DFT-r2SCAN gives SnY3Te2 (C2/m) a DOS near E_F (about ±0.4 eV) of 0.329 states/eV per atom.

r2SCAN+SOC predicts that Pt2AgSe4 (I41/amd) has a DOS near E_F (about ±0.4 eV) of 0.471 states/eV per atom.

TM predicts that CaIrGa4 (Pmma) has a DOS near E_F (about ±0.4 eV) of 0.256 states/eV per atom.

AM05 gives Sc substituting for Sb in rhombohedral Sb (R-3m) (3.12% Sc) a DOS near E_F (about ±0.4 eV) of 0.246 states/eV per atom.

DFT-r2SCAN gives a neutral Ga interstitial in La8Ga2Si (P-1) (33-atom cell) a DOS near E_F (about ±0.4 eV) of 1.002 states/eV per atom.

DFT-r2SCAN predicts that Pt substituting for Ta (Pt_Ta) (site 1 of 3) in Ta5Si3 (Fmmm) (substitution level 1/20) has a DOS near E_F (about ±0.4 eV) of 0.385 states/eV per atom.

DFT-PBEsol predicts that Ni substituting for Au (Ni_Au) in Cd2Au4Ca (I4/mmm) (substitution level 1/16) has a DOS near E_F (about ±0.4 eV) of 0.333 states/eV per atom.

r2SCAN+D3(BJ)-ATM predicts that Li substituting for Pd (Li_Pd) in PdNb2 (P4/nmm) (substitution level 1/8) has a DOS near E_F (about ±0.4 eV) of 0.781 states/eV per atom.

MS0 predicts that In substituting for Zn (In_Zn) (9-fold site) in Zn5Rh2La (Immm) (substitution level 1/20) has a DOS near E_F (about ±0.4 eV) of 0.459 states/eV per atom.

optB88-vdW predicts that S substituting for N (S_N) (site 5 of 6) in TaZr2Hf3N6 (P3m1) (substitution level 1/24) has a DOS near E_F (about ±0.4 eV) of 0.291 states/eV per atom.

rev-vdW-DF2 gives NbTi3Zr2N6 (Pm) a DOS near E_F (about ±0.4 eV) of 0.404 states/eV per atom.

r2SCAN+SOC gives Cu substituting for Au in Pd5AuIn4 (P4/mmm) (1 in 4) a DOS near E_F (about ±0.4 eV) of 0.321 states/eV per atom.

HSE12 predicts that Sb substituting for S (Sb_S) (site 4 of 7) in W3NbS7Se (Cm) (substitution level 1/14) has a DOS near E_F (about ±0.4 eV) of 0.169 states/eV per atom.

AM05 gives ordered Ta0.5Nb1.5C (Pmc2_1) a DOS near E_F (about ±0.4 eV) of 0.420 states/eV per atom.

DFT-PBEsol predicts that a neutral O vacancy (next to 1 Hf) in Sr4HfCoO8 (Cmmm) (28-atom cell) (remark: doubtful: the cell isn't fully relaxed) has a DOS near E_F (about ±0.4 eV) of 0.151 states/eV per atom, a M_tot per cell of 0.000 μB and a max. atomic spin moment m_s of 0.000 μB.

r2SCAN+SOC predicts that Al4Ag3AuSr2 (P-4m2) has a DOS near E_F (about ±0.4 eV) of 0.458 states/eV per atom.

r2SCAN+SOC predicts that Hg substituting for Zn in Ca5Zn2Al (Fmmm) (1 in 8) has a DOS near E_F (about ±0.4 eV) of 0.746 states/eV per atom.

HISS predicts that RuMo3 (Pm-3n) has a DOS near E_F (about ±0.4 eV) of 0.775 states/eV per atom.

rev-vdW-DF2 predicts that PtRh3La2P4 (C222) has a DOS near E_F (about ±0.4 eV) of 0.522 states/eV per atom.

DFT-HSE06 gives a neutral Ti vacancy (Vac_Ti) (site 3 of 4) in Al2VTi4C3 (R3m) (40-atom host supercell) a DOS near E_F (about ±0.4 eV) of 0.272 states/eV per atom.

DFT-HSE06 predicts that Pb substituting for Ga (Pb_Ga) in Ga2MgCa (P4/mmm) (substitution level 1/16) has a DOS near E_F (about ±0.4 eV) of 0.300 states/eV per atom.

r2SCAN+SOC gives PdBaP (P-6m2) (remark: doubtful) a DOS near E_F (about ±0.4 eV) of 0.670 states/eV per atom.

HISS predicts that ZnIrSr2 (R3m) has a DOS near E_F (about ±0.4 eV) of 0.494 states/eV per atom.

DFT-HSE06 predicts that Ga substituting for Si (Ga_Si) (6-fold site) in Nb10Si7 (P-31m) (substitution level 1/14) has a DOS near E_F (about ±0.4 eV) of 0.388 states/eV per atom.

rev-vdW-DF2 predicts that Li substituting for Pd in δ-Pd2Al3 (P-3m1) (1 in 18) has a DOS near E_F (about ±0.4 eV) of 0.243 states/eV per atom.

DFT-HSE06 predicts that a neutral Al interstitial (Al_i) in AlPd5Nb (P4/mmm) (28-atom host supercell) has a DOS near E_F (about ±0.4 eV) of 0.449 states/eV per atom.

optB88-vdW predicts that a neutral Ta vacancy (V_Ta) in Ru3Ta (P6_3/mmc) (24-atom host supercell) has a DOS near E_F (about ±0.4 eV) of 1.131 states/eV per atom.

rVV10 predicts that Na substituting for Ta (Na_Ta) (site 1 of 2) in 4Hc-TaSe2 (P6_3mc) (substitution level 1/12) (remark: doubtful: a label or description may not fit the structure that was computed) has a DOS near E_F (about ±0.4 eV) of 0.593 states/eV per atom.

r2SCAN+D3(BJ) gives Te substituting for Se (site 1 of 2) in Pd3Se4 (R-3m) (1 in 16) a DOS near E_F (about ±0.4 eV) of 0.382 states/eV per atom.

LDA (VWN) gives F substituting for N in Co3N (P6322) (1 in 6) a DOS near E_F (about ±0.4 eV) of 1.316 states/eV per atom, a spin polarization near the Fermi level of -51.48 %, a M_tot per cell of 18.23 μB and a max. atomic spin moment m_s of 1.426 μB.

HISS predicts that Ni substituting for Pd (Ni_Pd) (4-fold site) in RhPd3Y2Ge4 (C222) (substitution level 1/9) has a DOS near E_F (about ±0.4 eV) of 0.347 states/eV per atom.

DFT-HSE06 predicts that Ge substituting for In (Ge_In) in InSc3O2 (Pmmn) (substitution level 1/4) has a DOS near E_F (about ±0.4 eV) of 0.251 states/eV per atom.